[r2SCAN+rVV10] bare Ru(0001), reaction Ru(chd)(CO)3 → Ru(chd)(CO)2* + CO* (Ru(chd)(CO)3 = tricarbonyl(1,3-cyclohexadiene)ruthenium) at a full inhibitor layer of (dimethylamino)trimethylsilane (bound by SiMe3(NMe2) → SiC5H14N* + ½ H2; 1.9 per nm²), 1.57 nm² cell (remark: the inhibitors move aside, over an unknown barrier): shorter reacting Ru-C distance at the transition state = 1.88 Å, longer of the two Ru-C distances involved in the reaction at the transition state = 2.87 Å
[r2SCAN+rVV10] bare C54-TiSi2(001), reaction Ru(tmm)(CO)3 → Ru(tmm)(CO)2* + CO* (Ru(tmm)(CO)3 = tricarbonyl(trimethylenemethane)ruthenium) at a full inhibitor layer of 3-hexyne (bound by hexyne → C6H9* + H*; 2.6 per nm²), less one molecule per cell,, 1.57 nm² cell (remark: the slab has a lower form): reacting Ru–C bond distance at the saddle point = 3.20 Å, reacting Ru–Si bond distance at the saddle point = 3.90 Å, reacting C–Si bond distance at the saddle point = 1.88 Å
[r2SCAN+rVV10] clean copper (111) surface, reaction Ru(tmm)(CO)3 → Ru(tmm)(CO)2* + CO* (Ru(tmm)(CO)3 = tricarbonyl(trimethylenemethane)ruthenium) at a full inhibitor layer of 2,2,6,6-tetramethyl-3,5-heptanedione (enol) (bound by Hthd → C11H19O2* + ½ H2; 1.3 per nm²), less one molecule per cell,, 1.48 nm² cell (remark: an unconfirmed saddle; the inhibitors move aside, over an unknown barrier): reacting Ru–C bond distance at the saddle point = 2.61 Å, reacting C–Cu bond distance at the saddle point = 1.88 Å
[r2SCAN+rVV10] clean tungsten (110) surface, reaction Ru(tmm)(CO)3 → Ru(tmm)(CO)2* + CO* (Ru(tmm)(CO)3 = tricarbonyl(trimethylenemethane)ruthenium) at a full inhibitor layer of trimethoxy(propyl)silane (bound by Si(nPr)(OMe)3 → SiC5H13O2* + CH2O* + ½ H2; 2.0 per nm²), 1.48 nm² cell (remark: other bonds change too; the inhibitors move aside, over an unknown barrier): reacting Ru–C bond distance at the saddle point = 2.59 Å, reacting Ru–W bond distance at the saddle point = 2.92 Å, reacting C–W bond distance at the saddle point = 1.98 Å